Calculated properties

With GGA-PBEsol, we obtain for rhombohedral Ga5P3Sb2 (R3m, no. 160) a bulk modulus of 66 GPa.

Calculations on rhombohedral Ga2Al2P3N (R3m, no. 160) with PET-OMat-S (machine-learned potential) yield a bulk modulus of 88 GPa.

Calculations on Cu2InGaTe4 (I-42m) with GGA-PBEsol yield a bulk modulus of 53 GPa.

With PET-MAD-S 1.6 (machine-learned potential), we obtain for monoclinic Rb2Ra2O3 (C2/m, no. 12) a bulk modulus of 30 GPa.

With r²SCAN, we obtain for monoclinic SrYO4 (Cm, no. 8) a bulk modulus of 88 GPa.

With MACE-MPA-0 (machine-learned potential), we obtain for TiPd5 (Cmmm) a bulk modulus of 166 GPa.

With LDA, we obtain for orthorhombic GaB2P3 (Imm2, no. 44) a bulk modulus of 137 GPa.

With HSE06, we obtain for NiAsTe (Pmn21) a bulk modulus of 101 GPa.